Calculated properties

Q: What does PBEsol give for tetragonal La₂GeMoO₈ in I-4, #82?
A: The theoretical energy gap is 2.55 eV.

Task: estimate the HSEsol result for TiAl3-type NbGa₃ (+0.8% uniaxial strain along [001]).
Answer: theoretical energy gap 0.00 eV